1. Ge1 Hf2 in #140, under uniaxial strain of +1% in the [110] direction, other dimensions fixed: HSE06 lowest optical phonon at the zone centre (negative if imaginary) 75.55 cm⁻¹
2. A-type Y2O3 in #164, +5.4% shear, axes [0001] and [11-20]: r2SCAN lowest optical phonon at the zone centre (negative if imaginary) 138.7 cm⁻¹, mean electronic relative permittivity 4.115, long-wavelength refractive index (mean over directions) 2.028 [expt.: unstrained Y2O3 (Ia-3): electronic permittivity = 3.7 (square of refractive index), refractive index = 1.872 (at 3000 nm)]
3. Hf1 Ir6 Zr1 in #123: PBEsol lowest optical phonon at the zone centre (negative if imaginary) 116.1 cm⁻¹, resistivity from phonons at 300 K (in the basal plane) 11.01 μΩ cm, resistivity from phonons at 300 K (along c) 10.87 μΩ cm, electron-phonon coupling constant λ 0.399, electrons' mean free path at 300 K 9.451 nm
4. Al1 B1 Ga1 P3 in #44, lattice parameters set to GaAlBAs3 values: PBEsol lowest optical phonon at the zone centre (negative if imaginary) 113.2 cm⁻¹
5. Nb2 O6 Pb1 in #12, -3% equibiaxial strain in (001): PBEsol lowest optical phonon at the zone centre (negative if imaginary) 59.06 cm⁻¹
6. As2 Ga2 In1 N1 in #8: PET-OMat-S (machine-learned potential) lowest optical phonon at the zone centre (negative if imaginary) 59.58 cm⁻¹
7. InAl2BP4 in Amm2: PBEsol lowest optical phonon at the zone centre (negative if imaginary) 51.59 cm⁻¹, mean lattice thermal conductivity at 300 K 15.89 W/(m K), mean lattice thermal conductivity at 300 K with a single isotope of each element 15.95 W/(m K)
8. In2Al3P4Sb in Cm: MACE-MPA-0 (machine-learned potential) lowest optical phonon at the zone centre (negative if imaginary) 63.47 cm⁻¹
9. Cl6 Cs2 Ir1 Na1 in #164: PBEsol lowest optical phonon at the zone centre (negative if imaginary) 46.23 cm⁻¹, mean electronic relative permittivity 2.953, long-wavelength refractive index (mean over directions) 1.718, birefringence (extraordinary less ordinary index) -0.059
10. SrAg4 in I4/mmm: SevenNet-l3i5 (machine-learned potential) lowest optical phonon at the zone centre (negative if imaginary) 32.65 cm⁻¹
11. Cd2 Mg2 S1 Te3 in #8, -2.4% equibiaxial strain in (001): r2SCAN lowest optical phonon at the zone centre (negative if imaginary) 30.41 cm⁻¹, mean electronic relative permittivity 5.788, long-wavelength refractive index (mean over directions) 2.406
12. InAl3As2Sb2 in R3m, on the lattice of InAl3P2Sb2: r2SCAN lowest optical phonon at the zone centre (negative if imaginary) 37.81 cm⁻¹
13. Bi2 Ni1 in #12, under an applied pressure of 1 GPa: PBEsol lowest optical phonon at the zone centre (negative if imaginary) 59.29 cm⁻¹
14. Ba1 O6 S1 Se1 in #146, +0.8% equibiaxial strain in (0001): PET-OMAD-S+D3(BJ) (machine-learned potential) lowest optical phonon at the zone centre (negative if imaginary) 27.91 cm⁻¹
15. Te2 Zr1 in #166: rVV10 lowest optical phonon at the zone centre (negative if imaginary) 94.56 cm⁻¹
16. SrIrZn2 in R3m, -1.5% biaxial strain in the (0001) plane: SG4 lowest optical phonon at the zone centre (negative if imaginary) 68.38 cm⁻¹
17. Ge5 Si1 Sn4 in #44, -1% equibiaxial strain in (010): PBEsol lowest optical phonon at the zone centre (negative if imaginary) 34.20 cm⁻¹
18. H1 La2 Li1 O3 in #71: MACE-MPA-0 (machine-learned potential) lowest optical phonon at the zone centre (negative if imaginary) 83.06 cm⁻¹
19. Al1 C2 Ti1 in #123: PBEsol lowest optical phonon at the zone centre (negative if imaginary) 216.2 cm⁻¹
20. NiTi martensite, +1.2% shear, axes [100] and [010]: PBEsol (remark: doubtful: it relaxed to a cell whose proportions differ from the given one's by over 8%) lowest optical phonon at the zone centre (negative if imaginary) 155.0 cm⁻¹
21. Au4In7Cu in P-43m: r2SCAN lowest optical phonon at the zone centre (negative if imaginary) 34.75 cm⁻¹
22. SrCdOTe in P63mc: r2SCAN lowest optical phonon at the zone centre (negative if imaginary) 38.61 cm⁻¹, mean electronic relative permittivity 5.481, long-wavelength refractive index (mean over directions) 2.341
23. Zr6CdGa in Pm-3: PBEsol lowest optical phonon at the zone centre (negative if imaginary) 110.6 cm⁻¹, electron-phonon coupling constant λ 0.200, electrons' mean free path at 300 K 10.32 nm
24. Ge1 O6 Sc2 Zn1 in #146: r2SCAN lowest optical phonon at the zone centre (negative if imaginary) 105.0 cm⁻¹, mean electronic relative permittivity 4.278, long-wavelength refractive index (mean over directions) 2.068, birefringence (extraordinary less ordinary index) -0.046